According to ωB97M-V//ωB97X-D3(BJ), the addition channel of the gas-phase MoO2Br2 + Si2H6 reaction leading to Mo(SiH3O)2Br2 (remark: not checked against measurements) has a reaction enthalpy ΔHr (298 K) of -202.9 kJ mol⁻¹, a reaction Gibbs energy ΔrG at 100 °C and 1 bar of -150.2 kJ mol⁻¹, a reaction Gibbs energy ΔrG at 200 °C and 1 bar of -134.3 kJ mol⁻¹, a reaction Gibbs energy ΔrG at 300 °C and 1 bar of -118.1 kJ mol⁻¹ and a reaction Gibbs energy ΔrG at 400 °C and 1 bar of -101.9 kJ mol⁻¹.

At the RPBE//PBE0-D3(BJ) level, the gas-phase reaction Al(CH3O)I2 → AlHI2 + HCHO (remark: not checked against measurements) shows a heat of reaction, ΔH, at 298 K of 177.3 kJ mol⁻¹.

According to rev-vdW-DF2//PBE0-D3(BJ), the gas-phase reaction AlBr2Cl → AlBr2 + Cl (remark: not checked against measurements) has a heat of reaction, ΔH, at 298 K of 453.4 kJ mol⁻¹.

At the PBE0-D3(BJ)//ωB97X-D3(BJ) level, the addition channel of the gas-phase MoOCl4 + BH3 reaction leading to MoH(BH2O)Cl4 (remark: not checked against measurements; a species has a lower, rearranged form) shows a reaction enthalpy ΔHr (298 K) of -42.1 kJ mol⁻¹.

At the PBE0-D3(BJ) level, the gas-phase reaction Al(N(CH3)2)2(acac) → Al(N(CH3)2)(CH3N)(acac) + CH3 (acac: acetylacetonate) (remark: not checked against measurements) shows a heat of reaction, ΔH, at 298 K of 353.8 kJ mol⁻¹ and a ΔrS(298 K, 1 bar) of 192 J/(mol K).

According to r2SCAN-D4//ωB97X-D3(BJ), the gas-phase ligand exchange Al(CH3CH(CH3)O)(CH3)2 + AlCl3 → Al(CH3CH(CH3)O)(CH3)Cl + Al(CH3)Cl2 (remark: not checked against measurements) has a reaction enthalpy ΔHr (298 K) of -28.7 kJ mol⁻¹.

According to rev-vdW-DF2//PBE0-D3(BJ), the gas-phase reaction Al(dmap)(CH3)2 → Al(CH3N(CH3)CH2CH(CH2)O)(CH3) + CH4 (dmap: 1-dimethylamino-2-propoxide) (remark: not checked against measurements) has a heat of reaction, ΔH, at 298 K of 105.6 kJ mol⁻¹.

According to PBE0-D3(BJ), the gas-phase reaction Hf(OMe)4 + HF → HfF(OMe)3 + MeOH (remark: not checked against measurements) has a ΔrH(298 K) of -47.0 kJ mol⁻¹ and an entropy change of the reaction at 298 K and 1 bar of 24 J/(mol K).

At the ωB97M-V//PBE0-D3(BJ) level, the gas-phase reaction SiH3Et → SiH2 + C2H6 shows a ΔrH(298 K) of 216.8 kJ mol⁻¹, a reaction free energy at 298 K and 1 bar of 176 kJ mol⁻¹, a reaction free energy at 500 K and 1 bar of 148 kJ mol⁻¹ and a reaction free energy at 700 K and 1 bar of 121 kJ mol⁻¹.

At the ωB97M-V//PBE0-D3(BJ) level, the gas-phase reaction Cu(iPr-amd) → CuH + CH3CH(CH3)NC(CH3)NC(CH3)CH3 (iPr-amd: N,N'-diisopropylacetamidinate) (remark: not checked against measurements) shows a heat of reaction, ΔH, at 298 K of 128.1 kJ mol⁻¹.

According to ωB97M-V//ωB97X-D3(BJ), the gas-phase reaction MoOF4 + SiH(OSiH3)3 → Mo(Si(OSiH3)3)(OH)F4 (second reactant: a molecular model of a hydride; surface modeled: silica) (remark: not checked against measurements; a species has a lower, rearranged form) has a reaction enthalpy ΔHr (298 K) of 77.8 kJ mol⁻¹, a reaction Gibbs energy ΔrG at 100 °C and 1 bar of 143.1 kJ mol⁻¹, a reaction Gibbs energy ΔrG at 200 °C and 1 bar of 160.3 kJ mol⁻¹, a reaction Gibbs energy ΔrG at 300 °C and 1 bar of 177.2 kJ mol⁻¹ and a reaction Gibbs energy ΔrG at 400 °C and 1 bar of 193.8 kJ mol⁻¹.

At the PBE0-D3(BJ)//ωB97X-D3(BJ) level, the gas-phase ligand exchange In(CH3)3 + SiH2Cl2 → In(CH3)2Cl + SiH2ClCH3 (remark: not checked against measurements) shows a reaction enthalpy ΔHr (298 K) of -78.7 kJ mol⁻¹.

At the PBE0-D3(BJ)//ωB97X-D3(BJ) level, the gas-phase reaction HfI4 + Si(OH)2(OSiH3)2 → Hf(OSi(OH)(OSiH3)2)I3 + HI (second reactant: a molecular model of a geminal silanol; surface modeled: silica) (remark: not checked against measurements; the new group bends back onto the metal, which a surface may not allow) shows a reaction enthalpy ΔHr (298 K) of -22.8 kJ mol⁻¹.

At the PBE0-D3(BJ)//ωB97X-D3(BJ) level, the gas-phase reaction Ti(N(CH3)2)4 + SiH(NH2)3 → TiH(N(CH3)2)3 + Si(NH2)3(N(CH3)2) (second reactant: a molecular model of a hydride on nitride; surface modeled: silicon nitride) (remark: not checked against measurements) shows a reaction enthalpy ΔHr (298 K) of 28.6 kJ mol⁻¹.

According to optB88-vdW//PBE0-D3(BJ), the gas-phase reaction Si3H8 → SiH3SiHSiH3 + H (remark: not checked against measurements) has a heat of reaction, ΔH, at 298 K of 354.9 kJ mol⁻¹.

According to CCSD(T)//ωB97X-D3(BJ), the ligand-exchange pathway from IrF6 + BH3 to IrHF5 + BH2F in the gas phase (remark: not checked against measurements; strong spin-orbit coupling is left out) has a reaction enthalpy ΔHr (298 K) of -168.3 kJ mol⁻¹.

According to r2SCAN-D4//ωB97X-D3(BJ), the gas-phase formation of Sc(SiCl3)Cl2 and HCl from ScCl3 and SiHCl3 by silylation (remark: not checked against measurements) has a reaction enthalpy ΔHr (298 K) of 148.9 kJ mol⁻¹.

According to PBE0-D3(BJ), the gas-phase reaction Sn(OEt)4 + H2O → Sn(OH)(OEt)3 + EtOH (remark: not checked against measurements) has a ΔrH(298 K) of 4.9 kJ mol⁻¹ and an entropy change of the reaction at 298 K and 1 bar of 38 J/(mol K).

At the ωB97M-V//PBE0-D3(BJ) level, the gas-phase reaction Si(nPr)(OMe)3 + HF → SiF(OMe)3 + C3H8 shows a ΔrH(298 K) of -150.2 kJ mol⁻¹, a reaction free energy at 298 K and 1 bar of -155 kJ mol⁻¹, a reaction free energy at 500 K and 1 bar of -159 kJ mol⁻¹ and a reaction free energy at 700 K and 1 bar of -163 kJ mol⁻¹.

At the ωB97M-V//ωB97X-D3(BJ) level, the gas-phase reaction SiCl3(CH2CH2CH3) + SiH3OH → SiCl2(OSiH3)(CH2CH2CH3) + HCl (second reactant: a molecular model of a lone silanol, in its smallest model; surface modeled: silica) (remark: not checked against measurements) shows a reaction enthalpy ΔHr (298 K) of -35.4 kJ mol⁻¹, a reaction Gibbs energy ΔrG at 100 °C and 1 bar of -28.0 kJ mol⁻¹, a reaction Gibbs energy ΔrG at 200 °C and 1 bar of -25.0 kJ mol⁻¹, a reaction Gibbs energy ΔrG at 300 °C and 1 bar of -22.0 kJ mol⁻¹ and a reaction Gibbs energy ΔrG at 400 °C and 1 bar of -18.9 kJ mol⁻¹.

At the ωB97M(2)//PBE0-D3(BJ) level, the gas-phase reaction PH2(NMe2) → PH3 + MeN=CH2 (remark: not checked against measurements) shows a ΔrH(298 K) of 79.8 kJ mol⁻¹.

At the r2SCAN-D4//ωB97X-D3(BJ) level, the gas-phase ligand exchange Ir(C2H4)2Cp + AlH3 → IrH(C2H4)2 + AlH2Cp (remark: not checked against measurements) shows a reaction enthalpy ΔHr (298 K) of 86.3 kJ mol⁻¹.

At the PBE0-D3(BJ) level, the gas-phase reaction Al(OMe)3 + H2O → Al(OH)(OMe)2 + MeOH (remark: not checked against measurements) shows a ΔrH(298 K) of -2.3 kJ mol⁻¹ and an entropy change of the reaction at 298 K and 1 bar of 20 J/(mol K).

At the CCSD(T)//PBE0-D3(BJ) level, the gas-phase reaction RuHBr2 → RuBr + HBr (remark: not checked against measurements; spin-orbit coupling is treated only roughly; the program warned about an electronic state) shows a ΔrH(298 K) of 221.6 kJ mol⁻¹.

At the ωB97M(2)//PBE0-D3(BJ) level, the gas-phase reaction Ti(NEt2)4 → TiH(NEt2)3 + EtN=CHMe (remark: not checked against measurements) shows a ΔrH(298 K) of 160.6 kJ mol⁻¹.

At the ωB97M-V//ωB97X-D3(BJ) level, the gas-phase ligand exchange Ti(N(CH3)2)4 + AlH3 → TiH(N(CH3)2)3 + AlH2(N(CH3)2) (remark: not checked against measurements) shows a reaction enthalpy ΔHr (298 K) of -7.8 kJ mol⁻¹, a reaction Gibbs energy ΔrG at 100 °C and 1 bar of -13.2 kJ mol⁻¹, a reaction Gibbs energy ΔrG at 200 °C and 1 bar of -16.0 kJ mol⁻¹, a reaction Gibbs energy ΔrG at 300 °C and 1 bar of -18.9 kJ mol⁻¹ and a reaction Gibbs energy ΔrG at 400 °C and 1 bar of -22.0 kJ mol⁻¹.

At the r2SCAN-D4//PBE0-D3(BJ) level, the gas-phase reaction CH3C(CH3)NH → CH3C(CH3)N + H (remark: not checked against measurements) shows a heat of reaction, ΔH, at 298 K of 359.1 kJ mol⁻¹.

According to CCSD(T)//PBE0-D3(BJ), the gas-phase reaction Ir(allyl)(CO)2 + H2 → IrH(CO)2 + propene (remark: not checked against measurements) has a ΔrH(298 K) of 127.4 kJ mol⁻¹.

According to ωB97M-V//PBE0-D3(BJ), the gas-phase reaction Hf(N(CH3)2)3Cp → Hf(N(CH3)2)2Cp + N(CH3)2 (remark: not checked against measurements) has a heat of reaction, ΔH, at 298 K of 376.3 kJ mol⁻¹.

According to PBE0-D3(BJ), the gas-phase reaction TiF4 + H2O → TiF3(OH) + HF (remark: not checked against measurements) has a ΔrH(298 K) of 38.2 kJ mol⁻¹ and an entropy change of the reaction at 298 K and 1 bar of 24 J/(mol K).

At the ωB97M-V//ωB97X-D3(BJ) level, the gas-phase abstraction Ru(dmpd)2 + H → Ru(CH3C(CH2)CHC(CH2)CH2)(dmpd) + H2 (dmpd: 2,4-dimethylpentadienyl) (remark: this method missed its lab check on transition metals' reaction enthalpies) shows a reaction enthalpy ΔHr (298 K) of -27.5 kJ mol⁻¹, a reaction Gibbs energy ΔrG at 100 °C and 1 bar of -39.8 kJ mol⁻¹, a reaction Gibbs energy ΔrG at 200 °C and 1 bar of -42.8 kJ mol⁻¹, a reaction Gibbs energy ΔrG at 300 °C and 1 bar of -45.8 kJ mol⁻¹ and a reaction Gibbs energy ΔrG at 400 °C and 1 bar of -48.7 kJ mol⁻¹.

At the ωB97M(2)//PBE0-D3(BJ) level, the gas-phase reaction SiI3N(C(CH3)(NCH(CH3)2))(CH(CH3)2) → SiI2N(C(CH3)(NCH(CH3)2))(CH(CH3)2) + I shows a heat of reaction, ΔH, at 298 K of 257.1 kJ mol⁻¹.